Simulation summary

Within DFT (r2SCAN), MgAlGaS2Se2 (P1) is found to have an electron effective mass of 0.28 m₀.

ScGa2F9 (P-3m1) was studied in hybrid DFT (HSE06), where its electron effective mass equals 0.57 m₀.

HgSb2SeSCl2 (Cm) was studied in DFT (PBEsol), where its electron effective mass equals 0.18 m₀.

Within DFT (r2SCAN), SrIn2P2 (R-3m) is found to have an electron effective mass of 0.10 m₀.

Within r2SCAN-L, RaCaScSbO6 (F-43m) is found to have an electron effective mass of 0.60 m₀.

MgAgCl3 (R-3) was studied in DFT (r2SCAN), where its electron effective mass equals 0.36 m₀.

A sheet of Sc2Sb2Se3Te3 (Cm) (1 layer) was studied in rVV10, where its electron effective mass equals 0.17 m₀.

Within DFT (PBEsol), ordered Ta0.5Nb1.5S5 (P1) (remark: doubtful: the gap is so narrow that the bands may be inverted) is found to have an electron effective mass of 0.66 m₀.

Al2Si2O7 (C2/m) was studied in DFT (r2SCAN), where its electron effective mass equals 0.42 m₀.

Rb3NbS2Te2 (Fmm2) was studied in DFT (PBEsol), where its electron effective mass equals 1.00 m₀.

Rb2CaH4 (I4/mmm) was studied in DFT (PBEsol), where its electron effective mass equals 0.75 m₀.

Within hybrid DFT (HSE06), InGaSe2Te2 (P1) is found to have an electron effective mass of 0.24 m₀.

MgHfPt2Sb2 (I-42d) was studied in HISS, where its electron effective mass equals 0.09 m₀.

K2Sb2STe2Se (P1) was studied in mBEEF, where its electron effective mass equals 0.41 m₀.

AgInP2Se6 (P-31c) was studied in mBEEF, where its electron effective mass equals 0.25 m₀.

Sc2In2AlGa2N7 (Cm) was studied in DFT (r2SCAN), where its electron effective mass equals 0.23 m₀.

Mg2CdZnSe4 (Cm) was studied in DFT-LDA, where its electron effective mass equals 0.13 m₀.

Within hybrid DFT (HSE06), CaBi2O6 (P-31m) is found to have an electron effective mass of 0.37 m₀.

W2Mo3S6Se4 (Cm) was studied in r2SCAN+D3(BJ) (remark: doubtful), where its electron effective mass equals 0.68 m₀.

Within DFT (r2SCAN), Cs4ZnCdSb2H2 (Pm) (remark: doubtful) is found to have an electron effective mass of 0.41 m₀.

Within HISS, a sheet of PdSeO3 (C2/m) (2 layers) is found to have an electron effective mass of 0.92 m₀.

Within r2SCAN+SOC, FrAgSnCl6 (P312) is found to have an electron effective mass of 1.06 m₀.

Sr2SbBr (R-3m) was studied in HSE12, where its electron effective mass equals 0.28 m₀.

Within r2SCAN-L, GaB4As5 (Imm2) (remark: doubtful) is found to have an electron effective mass of 0.31 m₀.